| crystal | space group | system | method | remark | result |
|---|---|---|---|---|---|
| surface reaction NH3(ads) + O(ads) → NH2(ads) + OH(ads) on Rh(100) | - | - | rev-vdW-DF2 | the barrier may be too low, as DFT didn't follow the whole path | N–H distance in the transition state, breaking bond 1.54 Å; forming H-O bond distance at the TS 1.07 Å; ν_imag of the transition state (magnitude, slab frozen) 108 1/cm; Q_ads^TS (Bader, net) -0.68 e; ZPE correction to the forward barrier -0.08 eV |
| 4H-SiC | - | Ta_{Si}, 4H phase, silicon k position, net charge +1 on the defect | r²SCAN + T-matrix | not checked against measurements; the defect's scattering is probably a little low; a charged defect's resonance can depend on the cell's size | lowest-lying phonon scattering resonance frequency, phase-shift derived, sharp or broad 3.5 THz |
| reaction Ti(N(CH3)2)3Cp(g) + 2 SiH3Cl(g) → TiSi2(s) + CpH(g) + 3 CH3NCH2(g) + 3 H2(g) + 2 HCl(g) | - | - | r²SCAN+rVV10//rev-vdW-DF2 | this method missed its lab check, putting depositions too far uphill | ΔE_elec of reaction 6.11 eV; ΔG_rxn (200 °C, each gas at 1 bar) 1.65 eV; ΔG_rxn (300 °C, each gas at 1 bar) 0.83 eV; ΔG_rxn (400 °C, each gas at 1 bar) 0.02 eV |
| Al(Me-amd)(C2H5)2* dissociation into Al(Me-amd)(C2H5)* and C2H5* on Al/Sc-terminated Al3Sc(111) | - | Me-amd: N,N'-dimethylacetamidinate | harmonic transition-state theory on optB88-vdW//rev-vdW-DF2 | the same calculation in rev-vdW-DF2 missed its lab check on barriers | common logarithm of the reaction probability per molecule striking the surface from the gas at 300 °C -0.5 |
| lone Ir adatom on 3% biaxially compressed Cu(110) | - | - | RPBE | not checked against measurements; the adatom is metastable, as it's lower once it enters or rearranges the surface; the adatom is partly embedded, or the surface buckles under it | exchange diffusion barrier with a surface atom 0.083 eV |
| amorphous In-Ga-Zn oxide (In:Ga:Zn = 2:1:2) | - | O atom (bonded to 2 In and 1 Ga; 3.27 Å from the defect) at an O vacancy with one H 2.2 Å away (charge -1; as H on metal; the missing O was bonded to 1 In and 3 Zn; the metals nearest to the vacant site are Zn at 1.5 Å, In at 1.9 Å, Zn at 2.4 Å, Zn at 2.5 Å and Zn at 3.7 Å) | r²SCAN | such values missed their lab check; a learned potential made the glass; metals trap two of the electrons, and in HSE06 such forms are almost never as stable as charge +1 | C_Q (e²qQ/h) of ¹⁷O 4.53 MHz; ηQ 0.49 |
| gaseous butylamine (BuNH2) | - | N atom (bonded to 2 H and C), single molecule in vacuum | all-electron r²SCAN ΔSCF on r²SCAN+rVV10 geometries | - | XPS chemical shift of N 1s vs. N bonded to 3 H in NH3(g) -0.76 eV |
| cubic Ta | Im-3m | vacancy-assisted Be migration, Ta-site substitutional–vacancy pair, vacancy also on the Ta site | optB86b-vdW on r²SCAN geometries | not checked against measurements | Em (3D) 0.90 eV; highest transition-state energy among the impurity hops, referenced to the ground-state impurity–vacancy complex 0.79 eV; solute–vacancy binding energy (positive = attractive) 0.47 eV |
| tetragonal InAlP2 | P-4m2 | Zr_{In} | DD-RSH-CAM | a lower state may be missing; a further charge may be stable; this method missed its lab check | highest stable charge q 1 e |
| amorphous In-Zn oxide (In:Zn = 1:2) | - | Zn atom (bonded to 3 O; to 4 O without the defect; 1.64 Å from the defect) at an O vacancy (charge 0; the missing O was bonded to 1 In and 2 Zn; nearest metals Zn at 1.6 Å, Zn at 1.6 Å, In at 1.9 Å, Zn at 3.3 Å and Zn at 3.4 Å) | LAK on r²SCAN geometries | such values missed their lab check; a learned potential made the glass | nuclear quadrupole coupling constant C_Q of ⁶⁷Zn 19.6 MHz |
| Si3H8 adsorbed on Si-terminated TaSi2(10-12) precovered with 11.8 Si per nm² | - | 1.53 nm² cell | optB88-vdW//rev-vdW-DF2 | the same calculation in rev-vdW-DF2 missed its lab check on clean surfaces; an adsorbed state may be short-lived; it may split as it lands; the clean surface was searched harder than the layer; it binds differently on the clean surface | change in adsorption energy relative to the clean surface (positive = weaker binding) 0.24 eV |
| In2O3 (amorphous) | - | O atom (bonded to 3 In; to 4 In without the defect; 3.34 Å from the defect) at an O vacancy with one H 2.6 Å away (charge -1; as H on metal; the missing O was bonded to 4 In; the metals nearest to the vacant site are In at 1.8 Å, In at 2.1 Å, In at 2.3 Å, In at 3.0 Å and In at 3.9 Å) | r²SCAN | not checked against measurements; a learned potential made the glass; it may ionize in a larger cell; metals trap two of the electrons, and in HSE06 such forms are almost never as stable as charge +1; without the cell's charged background, about 0.2 eV higher per unit of positive charge; with the core hole its sign may differ | initial-state chemical shift of the O 1s binding energy from its mean in the defect-free film -0.54 eV; initial-state oxygen 1s core-electron binding energy minus that of the same atom without the defect -0.29 eV |
| gas-phase silylation Ir(hfac)(CO)2 + SiH4 → Ir(SiH3)(CO)2 + Hhfac | - | Hhfac: hexafluoroacetylacetone (enol), hfac: hexafluoroacetylacetonate | PBE0-D3(BJ)//ωB97X-D3(BJ) | not checked against measurements | 298 K enthalpy of the transition structure for elementary step 1 of 2 on the singlet PES relative to infinitely separated reactants 45.0 kJ mol⁻¹ |
| wurtzite AlN | P63mc | Sc on Al's site next to a vacancy of Al, charge 0, spin 3/2, about Cs symmetry, nucleus: Al with 4 N at 1.87 to 1.89 Å, 1.87 Å from the atom with the most spin, mean of 2 alike, the lower in isotropic coupling's size of 2 such | PBEsol on HSE06 geometries | - | quadrupole coupling constant CQ(²⁷Al) -2.80 MHz; net spin within the atom's Voronoi cell 0.002 electrons |
| cubic RuSi | Pm-3m | vacancy-assisted Mn migration, Ru-substitutional, in a pair with V_Ru, rich limits at Δμi = 0 or zero vacancy formation energy, whichever is reached first, without other compounds | r²SCAN | this method missed its lab check; an upper bound; sensitive to the numerical settings; diffusion in real samples may be far faster | diffusion activation energy at the equilibrium vacancy concentration under Ru-rich conditions 4.91 eV; diffusion activation energy at the equilibrium vacancy concentration under Si-rich conditions 4.64 eV |
| iridium interstitial in amorphous Si4O5N2 | - | in the 0 charge state, mean over the most stable site of each cell | r²SCAN | not checked against measurements; a learned potential made the glass | dissolution energy relative to bulk Ir 2.43 eV; solution energy (atomic Ir reference) -4.67 eV |